1. gaseous RhH(OAc)2, name: bis(acetato)hydridorhodium: ωB97M-V//ωB97X-D3(BJ) change in the cation's energy on relaxing from the neutral's geometry -0.30 eV, change in the anion's energy on relaxing from the neutral's geometry -1.50 eV
2. gaseous Mo(CO)2(PF3), name: dicarbonyl(trifluorophosphine)molybdenum: ωB97M-V//ωB97X-D3(BJ) change in the cation's energy on relaxing from the neutral's geometry -0.43 eV, change in the anion's energy on relaxing from the neutral's geometry -0.08 eV
3. gaseous BaBr, name: barium monobromide: ωB97M-V//ωB97X-D3(BJ) change in the cation's energy on relaxing from the neutral's geometry 0.02 eV, change in the anion's energy on relaxing from the neutral's geometry -0.08 eV
4. gaseous SnFI, name: fluoroiodotin: ωB97M-V//ωB97X-D3(BJ) change in the cation's energy on relaxing from the neutral's geometry -0.38 eV, change in the anion's energy on relaxing from the neutral's geometry -0.22 eV